First-principles data

crystal & symmetry & system & method & remark & result \\
\hline
RhIn$_{3}$ & P4$_{2}$/mnm & for T = 300 K & r2SCAN & metallic, and in good metals electrons carry most of the heat; the lattice part leaves out scattering by electrons, so may be too high & Wiedemann–Franz estimate of κ$_{e}$ at room temperature 10 W/(m K); a-axis κ$_{ph}$ within one 100 nm crystallite 1.0 W/(m K); b-axis κ$_{ph}$ within one 100 nm crystallite 1.0 W/(m K); lattice contribution to the thermal conductivity along c within one grain of size 100 nm 0.72 W/(m K) \\
B2 LaHg & - & - & r2SCAN & - & mean force-constant self-term for La 54 N/m; mean force-constant self-term for Hg 33 N/m \\
K$_{2}$MoO$_{3}$S & C2/m & - & r2SCAN & without LO-TO splitting & ω$_{max}$(Γ) 902 cm⁻¹ \\
TiCoGe & P-62m & - & r2SCAN & - & wavenumber shift per unit pressure of the highest-lying mode 3.4 cm-1/GPa; Grüneisen parameter of the highest-frequency mode 1.82; smallest Gruneisen parameter of phonon modes at 50 cm-1 and above 1.0; volumetric elastic modulus 166 GPa \\
Mg$_{3}$IrO$_{6}$ & R-3 & for T = 600 K & r2SCAN & - & 50% thermal conductivity accumulation frequency at 100 nm grain size 74 cm⁻¹; 90% thermal conductivity accumulation frequency at 100 nm grain size 261 cm⁻¹ \\
BaB$_{2}$S$_{4}$ & P2$_{1}$/c & - & r2SCAN & - & centroid of the Ba-projected phonon DOS 80 cm⁻¹; centroid of the B-projected phonon DOS 592 cm⁻¹; centroid of the S-projected phonon DOS 280 cm⁻¹ \\
Mg3TeO6 & R3 & - & r2SCAN & signs depend on the cell's orientation & piezoelectric modulus e$_{11}$ 0.20 C/m2; piezoelectric modulus e$_{14}$ -0.06 C/m2; piezoelectric modulus e$_{15}$ 0.19 C/m2; piezoelectric modulus e$_{22}$ 0.09 C/m2; piezoelectric modulus e$_{31}$ -0.02 C/m2; piezoelectric modulus e$_{33}$ 0.46 C/m2 \\
KAlAs2O7 & P-1 & - & r2SCAN & without LO-TO splitting & ω$_{max}$(Γ) 996 cm⁻¹ \\